Computed values

Calculations on FePtPd2 (space group Fm-3m) (at 4 GPa) with WC yield a magnetic moment per atom of 1.0 μB/atom.

Calculations on CoPd (space group P3m1) with DFT (PBEsol) yield a magnetic moment per atom of 1.1 μB/atom. As measured, CoPd (phase not stated) has a saturation moment per atom of 1.16 μB.

Calculations on Zr11VO24 (space group Pmm2) (+1% biaxial strain in the (001) plane) with HSEsol yield a magnetic moment per atom of 0.0 μB/atom.

Calculations on Al3V2As3 (space group R32) (spins alternating (10-11) planes) with DFT (PBEsol) yield a magnetic moment per atom of 0.0 μB/atom.

Calculations on TiNiAl2 (space group I4/mmm) (uniaxial strain ε = +4.5% along [001]) with DFT (PBE) (remark: doubtful) yield a magnetic moment per atom of 0.3 μB/atom.

With DFT (r2SCAN), we obtain for Co2Fe (space group I4/mmm) a magnetic moment per atom of 2.1 μB/atom.

Calculations on RuCoNi (space group I4mm) with LAK (remark: doubtful) yield a magnetic moment per atom of 1.4 μB/atom.

With DFT (r2SCAN), we obtain for MnCoSb2As2 (space group Pm) (under an applied pressure of 12 GPa) a magnetic moment per atom of 0.3 μB/atom.